Simulation summary

Q: What does DFT (PBEsol) give for Mg incorporated on the Sn sublattice in tetragonal RuSn2 intermetallic in I4/mcm (sublattice concentration 1/16)?
A: The N(E) within ~0.4 eV of E_F is 0.698 states/eV per atom.

Q: What does optB88-vdW give for the (100) face of germanium-III (11.9 Å film with H-terminated surfaces) (remark: doubtful: it includes the strain energy of another functional's geometry)?
A: The excess energy per unit surface area vs. the bulk and free H2 molecules is 0.451 J/m^2.

Q: What does hybrid DFT (HSE06) give for the (010) face of orthorhombic hafnium titanium molybdenum nitride Hf2TiMoN2 in Amm2 (slab thickness = 7.5 Å)?
A: The N(E) within ~0.2 eV of E_F is 0.367 states/eV per atom.

Q: What does r²SCAN+SOC give for CaYAgS3 in P21/m?
A: The theoretical direct gap E_g,dir is 1.442 eV.

Q: What does DFT (r2SCAN) give for the (10-11) face of rhombohedral lithium calcium silver arsenide Li2CaAg2As2 in R-3m (slab thickness = 11.2 Å)?
A: The theoretical band-gap energy is 0.4 eV.

Q: What does HLE16 give for the (010) surface of InGa2P2Sb in Imm2 (8.2 Å film)?
A: The valence band maximum below the vacuum level is 5.6 eV.

Task: estimate the DFT (r2SCAN) result for monoclinic Au3Cu2 intermetallic in C2/m.
Answer: shortest interatomic contact 2.658 Å

Task: estimate the vdW-DF3-opt2 result for Pt incorporated on the Al sublattice (site 1 of 2) in D022 vanadium trialuminide (sublattice concentration 1/27).
Answer: substitutional energy -0.1 eV

Experiment gives TiCu (amorphous) a Young's modulus of 98.1 GPa.
Task: estimate the DFT (PBEsol) result for delta-TiCu.
Answer: N(E) within ~0.4 eV of E_F 1.125 states/eV per atom, Voigt–Reuss–Hill shear modulus 33.44 GPa, E_Hill 92.80 GPa, single-crystal elastic constant C11 141.0 GPa, single-crystal elastic constant C12 131.1 GPa and single-crystal elastic constant C13 127.3 GPa

Task: estimate the r²SCAN+D3(BJ)-ATM result for the (010) surface of MgHg2SSe2 in Cmc21 (3.6 Å film).
Answer: valence band maximum below the vacuum level 5.8 eV

Q: What does r²SCAN+SOC give for Ba3Ga4Si2 in C2/m?
A: The N(E) within ~0.4 eV of E_F is 0.420 states/eV per atom.

Q: What does DFT-LDA give for a neutral missing Se atom in trigonal Hf2ZrS4Se2 in P-3m1 (36-atom cell, chemical potentials of the pure elements) (remark: doubtful: it includes the strain energy of another functional's geometry)?
A: The E_form is 3.5 eV.

Task: estimate the SevenNet-0 (machine-learned potential) result for tetragonal ScTiCo8Au2 intermetallic in P-4m2.
Answer: mixing energy relative to TiCo4Au and ScCo4Au in the F-43m structure 1.117 meV atom⁻¹

Q: What does r²SCAN-L give for orthorhombic VO2 (vanadium dioxide) in Cmcm?
A: The N(E) within ~0.4 eV of E_F is 0.453 states/eV per atom, the spin polarization near E_F is 99.59 % and the maximum spin magnetic moment on a single atom is 1.711 μB.

Task: estimate the WC result for triclinic Ge6Si9Sb in P1 (dopant pair: middle) (remark: doubtful: it includes the strain energy of another functional's geometry).
Answer: defect pairing energy (negative when pairing is favourable) 0.315 eV

Task: estimate the DFT (PBEsol) result for As incorporated on the Te sublattice (site 1 of 4) in triclinic Cd3STe2 in P1 (sublattice concentration 1/8).
Answer: substitutional energy 1.3 eV